compound	case	functional	remark	result
gaseous SeH(NiPr2)	name: (diisopropylamido)hydridoselenium	PBE0-D3(BJ)//ωB97X-D3(BJ)	not checked against measurements; the ion is at best metastable	adiabatic ionization potential 7.09 eV
gaseous NbHEt2	name: diethylhydridoniobium	ωB97M-V//ωB97X-D3(BJ)	not checked against measurements	adiabatic ionization potential 6.25 eV
gaseous Ru(NH2)(hfac)(CO)	name: amido(carbonyl)(hexafluoroacetylacetonato)ruthenium	ωB97M-V//ωB97X-D3(BJ)	not checked against measurements; a ground state's spin is unsure	adiabatic ionization potential 8.04 eV
gaseous Htriaz	name: 1,3-diisopropyltriazene	CCSD(T)//ωB97X-D3(BJ)	not checked against measurements; the ion is at best metastable	ionization energy (adiabatic, cation rearranged) 7.57 eV
gaseous Ni(OH)(dmap)	name: (1-dimethylamino-2-propoxo)(hydroxo)nickel	ωB97M-V//ωB97X-D3(BJ)	not checked against measurements	adiabatic ionization potential 8.12 eV; EA_vert 0.22 eV; electron affinity E(optimized neutral) − E(optimized anion) 0.59 eV; anion vertical detachment energy 1.02 eV
gaseous TeH(NHtBu)	name: (tert-butylamido)hydridotellurium	CCSD(T)//ωB97X-D3(BJ)	not checked against measurements; the ion is at best metastable	adiabatic ionization potential 7.56 eV
gaseous As(NEtMe)2	name: bis(ethylmethylamido)arsenic	ωB97M-V//ωB97X-D3(BJ)	not checked against measurements	adiabatic ionization potential 5.71 eV
gaseous Ti(SiMe3)(OMe)2	name: dimethoxo(trimethylsilyl)titanium	ωB97M-V//ωB97X-D3(BJ)	not checked against measurements	ionization energy (adiabatic, cation rearranged) 5.97 eV